- Sn3PtS7Te (space group R3m), uniaxially strained by +3% along [0001]: DFT-PBEsol calculated minimum direct band gap 0.443 eV
- RbLiPbF6 (space group P312): r2SCANh calculated minimum direct band gap 5.487 eV
- MnPt4Zn (space group P4/mmm): DFT (LDA) (remark: not the ground state) average DOS within approximately ±0.2 eV of the Fermi level 0.933 states/eV per atom, spin polarization P close to the Fermi level 28.97 %, highest spin magnetic moment among all atomic sites 3.218 Bohr magnetons
- MgVPO6 (space group Cm): PET-OMat-S (machine-learned potential) (remark: without LO-TO splitting) top zone-centre optical mode 1180 cm⁻¹
- BaFeNO5 (space group Cm): DFT-r2SCAN net spin moment 0.55 Bohr magnetons per atom
- SrN (space group C2/m): DFT (LDA) (remark: doubtful: it includes the strain energy of another functional's geometry) E_form -1.06 eV atom⁻¹
- Au7Cu2In2 (space group Immm): DFT-r2SCAN volumetric mass density 14.63 g cm⁻³, mean distance to the closest neighbouring atom 2.739 Å, lattice constant a 3.766 Å, b 8.053 Å, c-axis lattice parameter 12.99 Å, average of the 12 shortest interatomic distances from the Cu site 2.878 Å
- ScZn3AlO6 (space group R3m): evGW0@r2SCAN calculated bandgap energy 4.47 eV
- ScAuLiAl (space group F-43m): BEEF-vdW calculated minimum direct band gap 0.997 eV
- S (space group R-3), at 1.5 GPa: LC-ωPBE calculated minimum direct band gap 8.530 eV
- VFe2Ni3 (space group P4/mmm), +2.4% biaxial (001) strain at constant perpendicular cell length: DFT-PBEsol calculated bandgap energy 0.00 eV
- BaNa2GeSSe3 (space group Cmc21): DFT-HSE06 cell volume per atom 27.1 Å³/atom
- ordered Hf1.5Zr1.5N (space group R32), pressurized to 3 GPa: DFT-r2SCAN average DOS within approximately ±0.2 eV of the Fermi level 0.698 states/eV per atom
- Na2H2Te (space group C2/c): PBEsol+D3(BJ) (remark: doubtful) effective mass of electrons 0.31 mₑ
- NiReS4 (space group Cmmm): PBEsol+SOC average DOS within approximately ±0.2 eV of the Fermi level 0.732 states/eV per atom
- Sn2SeSO10 (space group C2), pressurized to 6 GPa: DD-r2SCANH calculated bandgap energy 6.26 eV
- Ba2MnNiAs2N (space group P1), ↑↑↓ spin order: optB86b-vdW net spin moment 0.07 Bohr magnetons per atom
- Ni4AgSn (space group C2/m): DFT-PBEsol cell volume per atom 12.8 Å³/atom
- FeCo3Au3 (space group Cm): DFT-HSE06 average DOS within approximately ±0.2 eV of the Fermi level 0.300 states/eV per atom, spin polarization P close to the Fermi level -31.49 %, highest spin magnetic moment among all atomic sites 3.327 Bohr magnetons
- Ti4MnAu3 (space group P4/mmm): r2SCAN+rVV10 net spin moment 0.23 Bohr magnetons per atom
- VW3S4Te4 (space group P3m1): DFT-PBEsol (remark: doubtful) highest spin magnetic moment among all atomic sites 0.516 Bohr magnetons
- CaIn2O4 (calcium indate) (space group Fd-3m): DFT-PBEsol cell volume per atom 14.1 Å³/atom
- B2 VRu (space group Pm-3m): DFT-r2SCAN E_form -0.29 eV atom⁻¹
- SrRu2SiP (space group I4mm): DFT-HSE06 average DOS within approximately ±0.2 eV of the Fermi level 0.348 states/eV per atom